At the PBEsol on r2SCAN geometries level, Al solute in titanium disilicide (Cmcm, No. 63) (chemical-potential range limited by precipitation of the pure elements or by vacancies forming spontaneously, without other compounds as competing phases) (remark: not checked against measurements) shows a Ti-rich equilibrium activation enthalpy of interstitial diffusion, with its most stable site as the zero of energy of 6.33 eV and a Si-rich equilibrium activation enthalpy of interstitial diffusion, with its most stable site as the zero of energy of 5.32 eV.
According to optB86b-vdW on r2SCAN geometries, dissolved Mn in MoSi2 (I4/mmm) (rich limits set by the pure elements or spontaneous vacancies, ignoring other compounds) (remark: not checked against measurements; may not be converged with the cell's size; this route is in doubt) has a Mo-rich equilibrium activation enthalpy of interstitial diffusion, with its most stable site as the zero of energy of 5.44 eV and a Si-rich equilibrium activation enthalpy of interstitial diffusion, with its most stable site as the zero of energy of 6.82 eV.